Computed values

r²SCAN+rVV10 gives the reaction Si-N + H2 → Si-H + H-N of one molecule with one Si-N bond in non-crystalline SiOCN with 11 atom % H (represented by Si40O40N18C10H14) (at one 1.75 Å bond picked for a low product, with the attacked Si bonded to 2 O and 2 N, and the leaving N to 3 Si at angles of 125° and 126° to the bond, with the molecule beside it, before it reacts) (remark: the glass is a bond-switching model) a net Bader charge of the silicon atom under attack of 3.18 e, a q_Bader(leaving N) of -2.29 e, a net atomic charge of the molecule's attacking H from Bader analysis of 0.02 e and a Bader charge on the transferred H atom of -0.02 e. optB88-vdW//rev-vdW-DF2 gives C-N bond scission in adsorbed CN to give C* + N* on Ni/Si-terminated NiSi(111) (remark: not checked against measurements; the surface itself rearranges) a ΔE_rxn (species adsorbed separately) of -0.09 eV. HSE gives interstitial phosphorus (P_i) in InSb-I (with the pure elements as reservoirs) (remark: an unsure finite-size correction; a lower state may be missing; not checked against measurements) a formation energy with the Fermi level at midgap of 2.21 eV, a stable charge state q at midgap EF of 1 e and an E_f(q = +1, EF = E_VBM) of 2.03 eV. PBE0-D3(BJ)/SMD//B3LYP-D4 with no outer waters and a literature proton hydration energy gives the acid dissociation [TiCl(OH)3(H2O)2] ⇌ [TiCl(OH)4]⁻ + H2O + H⁺ in aqueous solution (remark: the same calculation in ωB97M-V/SMD missed its lab check; the method's mean absolute error on like measurements is 4.1 log units) a pKa (25 °C) of 3.6. RPBE//rev-vdW-DF2 gives Ti(CH3CH(CH3)O)3N adsorbed on N/Ti-terminated TiN(100) (remark: the same calculation in rev-vdW-DF2 missed its lab check) a formation energy referenced to solid Ti and gas-phase CH4, H2O, NH3 and H2 of 4.93 eV. DD-r²SCAN gives N on O's site in wurtzite ZnO (space group P63mc) (net spin 1 μB at charge 0 and 0 μB at charge -1) (remark: this level is far from its measurements) a transition level ε(-1/0) measured from the VBM of 1.94 eV and a transition level ε(-1/0) measured down from the CBM of 1.41 eV. As measured, ZnO (P63mc) has a defect level above the valence band of 180 meV (for N, acceptor, photoluminescence). r²SCAN predicts that oxygen vacancy (V_O) close to the interface between amorphous HfO2 and amorphous InGaZnO4 (1.0 Å into the amorphous InGaZnO4 from interface 1, total charge +1, reaction: H in the O vacancy → the vacancy + H on a nearby anion) (remark: one path at one site in one model; may include a change elsewhere in the stack; the products have a lower arrangement; not checked against measurements) has a reverse energy barrier of 0.83 eV and a reaction energy of -0.20 eV. DD-r²SCAN predicts that Mg on Ga's site next to interstitial F in wurtzite GaN (space group P63mc) (in its lowest form at each charge) (remark: not checked against measurements) has a transition level ε(-2/-1) measured from the VBM of 1.65 eV, a pressure coefficient of the (-1/-2) transition level relative to the valence band maximum of -3 meV/GPa and a pressure coefficient of EC − ε(-1/-2) of 41 meV/GPa. r²SCAN ΔSCF on r²SCAN+rVV10 geometries gives a Ti atom (bonded to 4 Cl, and to 2 Ir of the surface) of intact adsorbed TiCl4 on pristine iridium (111) substrate (coverage 0.98 per nm²) (remark: its lab check passed, but had no case like this; its calibration, in a metal, may not carry over; less sure for a transition metal in a compound) a Ti 2p3/2 binding energy (referenced to the Fermi level, calibrated to one measured line) of 455.29 eV. HSE gives a lead atom occupying a carbon lattice site (Pb_C) in 4H-SiC (4H polytype, hexagonal (h) C site, neutral) (remark: from a small supercell, whose images affect the defect strongly) an on-site force constant of Pb along the softest direction of 26.3 eV/Å², a middle eigenvalue of the on-site force-constant matrix of Pb of 27.3 eV/Å² and a maximum principal value of the onsite force-constant tensor Φii of the lead atom of 27.3 eV/Å². transition-state theory on rev-vdW-DF2//r²SCAN+rVV10 predicts that the reaction O-H* + MoCl5 → O-MoCl4* + HCl at a full inhibitor layer of butanethiol (bound by BuSH + OH* → C4H9S* + H2O; 5.6 per nm²), less one molecule per cell, on Cu2O(100) with 5.6 bridging OH per nm² (a model of copper's native oxide) (1.43 nm² cell, gas at 10 Pa) (remark: not checked against measurements; with estimated vibrations) has an activation energy for reaction out of the adsorbed state from the Arrhenius equation at 400 °C of 1.02 eV, a log10 of the forward rate constant from the adsorbed state (s⁻¹) at 400 °C of 5.6, a log10(k_rev/s⁻¹) at 400 °C of 9.3 and a log10 of the reactive sticking coefficient at 400 °C of -5.8. HSE06 on r²SCAN geometries predicts that an O atom (bonded to 1 In, 1 Ga and 2 Zn at 1.86 to 2.33 Å) in low-density amorphous InGaZnO4 (5.53 g/cm³) (defect-free, quenched sample 2) (remark: such values missed their lab check; a learned potential made the glass) has an electric quadrupole coupling constant C_Q of the O-17 nucleus of -3.64 MHz. r²SCAN predicts that a pair of substitutional ruthenium (replacing copper) and interstitial nitrogen atoms in Cu (space group Fm-3m, #225) (108-site supercell) (remark: not checked against measurements; only an order of magnitude, with no vibrational entropy) has a log10 of the equilibrium association constant K = [XY]/([X][Y]) in dilute solution at 100 °C (pair and free-solute concentrations per host atom) of 9.1 and a log10 of the equilibrium association constant K = [XY]/([X][Y]) in dilute solution at 400 °C (pair and free-solute concentrations per host atom) of 5.4. r²SCAN predicts that an extra Cu atom in densified amorphous SiO2 (charge +1, mean over cells' lowest sites) (remark: the glass is a bond-switching model) has a q_Bader(Cu) of 0.74 e and a total magnetic moment of 0 Bohr magnetons. LAK gives a V_O in an a-SiO2 stack with Ru(0001) electrodes on both sides and 1.1 excess O/nm² (3.8 Å from the electrode's outer plane at interface 1, in the amorphous SiO2, at a site bonded to 2 Si, 10.5×10¹³ per cm²) (remark: one site in one model) a ΔN_Bader of the electrode due to the defect (positive for electrons gained) of -0.03. RPBE//PBE0-D3(BJ) gives the gas-phase reaction Al(N(CH3)2)2(Me-amd) → Al(N(CH3)2)(Me-amd) + N(CH3)2 (Me-amd: N,N'-dimethylacetamidinate) (remark: not checked against measurements) a reaction enthalpy at 298 K of 315.8 kJ/mol.